First-principles data

- Tl2HgGeTe4 (space group I-42m): r2SCAN+rVV10 average sound velocity vm 1.42 km s⁻¹, longitudinal sound velocity along the fastest direction 2.73 km s⁻¹, slowest speed of sound in any crystal direction 1.03 km s⁻¹, polycrystalline acoustic impedance 18.7 MRayl, Cahill minimum thermal conductivity κ_min at 300 K 0.27 W m-1 K-1
- HfNiS2 (space group P3m1): DFT (PBEsol) average sound velocity vm 3.06 km s⁻¹, longitudinal sound velocity along the fastest direction 5.59 km s⁻¹, slowest speed of sound in any crystal direction 2.22 km s⁻¹, polycrystalline acoustic impedance 40.3 MRayl, Cahill minimum thermal conductivity κ_min at 300 K 0.84 W m-1 K-1
- RuTi4Si3 (space group I4/mcm): r2SCAN meta-GGA (remark: metallic, and in good metals electrons carry most of the heat) average sound velocity vm 5.43 km s⁻¹, longitudinal sound velocity along the fastest direction 8.53 km s⁻¹, slowest speed of sound in any crystal direction 4.41 km s⁻¹, polycrystalline acoustic impedance 43.1 MRayl, Cahill minimum thermal conductivity κ_min at 300 K 1.29 W m-1 K-1
- CoBO3 (space group R-3c): r2SCAN+U average sound velocity vm 6.23 km s⁻¹, longitudinal sound velocity along the fastest direction 10.73 km s⁻¹, slowest speed of sound in any crystal direction 5.00 km s⁻¹, polycrystalline acoustic impedance 47.7 MRayl, Cahill minimum thermal conductivity κ_min at 300 K 1.82 W m-1 K-1
- Hg4CdO5 (space group C2): r2SCAN+rVV10 average sound velocity vm 1.51 km s⁻¹, longitudinal sound velocity along the fastest direction 3.32 km s⁻¹, slowest speed of sound in any crystal direction 1.08 km s⁻¹, polycrystalline acoustic impedance 30.0 MRayl, Cahill minimum thermal conductivity κ_min at 300 K 0.48 W m-1 K-1
- Sn2ZnCuEu2 (space group P3m1): r2SCAN meta-GGA (remark: metallic, and in good metals electrons carry most of the heat) average sound velocity vm 2.19 km s⁻¹, longitudinal sound velocity along the fastest direction 4.07 km s⁻¹, slowest speed of sound in any crystal direction 1.36 km s⁻¹, polycrystalline acoustic impedance 25.6 MRayl, Cahill minimum thermal conductivity κ_min at 300 K 0.47 W m-1 K-1
- GaBeKAs2 (space group I-4m2): r2SCAN+rVV10 average sound velocity vm 2.39 km s⁻¹, longitudinal sound velocity along the fastest direction 5.35 km s⁻¹, slowest speed of sound in any crystal direction 1.74 km s⁻¹, polycrystalline acoustic impedance 16.7 MRayl, Cahill minimum thermal conductivity κ_min at 300 K 0.58 W m-1 K-1
- Zn2Ir4CaGe2 (space group I4/mmm): r2SCAN meta-GGA (remark: metallic, and in good metals electrons carry most of the heat) average sound velocity vm 2.82 km s⁻¹, longitudinal sound velocity along the fastest direction 4.74 km s⁻¹, slowest speed of sound in any crystal direction 2.31 km s⁻¹, polycrystalline acoustic impedance 58.5 MRayl, Cahill minimum thermal conductivity κ_min at 300 K 0.78 W m-1 K-1
- Zr3O4S2 (space group I4/mmm): r2SCAN meta-GGA average sound velocity vm 4.72 km s⁻¹, longitudinal sound velocity along the fastest direction 8.27 km s⁻¹, slowest speed of sound in any crystal direction 3.77 km s⁻¹, polycrystalline acoustic impedance 44.1 MRayl, Cahill minimum thermal conductivity κ_min at 300 K 1.28 W m-1 K-1
- V2Ta4N3 (space group C2/m): DFT (PBEsol) (remark: metallic, and in good metals electrons carry most of the heat) average sound velocity vm 3.69 km s⁻¹, longitudinal sound velocity along the fastest direction 6.73 km s⁻¹, slowest speed of sound in any crystal direction 2.65 km s⁻¹, polycrystalline acoustic impedance 80.1 MRayl, Cahill minimum thermal conductivity κ_min at 300 K 1.14 W m-1 K-1
- CdCsAs (space group P63/mmc): r2SCAN+rVV10 average sound velocity vm 2.08 km s⁻¹, longitudinal sound velocity along the fastest direction 3.83 km s⁻¹, slowest speed of sound in any crystal direction 1.64 km s⁻¹, polycrystalline acoustic impedance 16.8 MRayl, Cahill minimum thermal conductivity κ_min at 300 K 0.36 W m-1 K-1
- YbEuPCl (space group R-3m): r2SCAN meta-GGA (remark: metallic, and in good metals electrons carry most of the heat) average sound velocity vm 2.35 km s⁻¹, longitudinal sound velocity along the fastest direction 3.74 km s⁻¹, slowest speed of sound in any crystal direction 1.90 km s⁻¹, polycrystalline acoustic impedance 22.3 MRayl, Cahill minimum thermal conductivity κ_min at 300 K 0.48 W m-1 K-1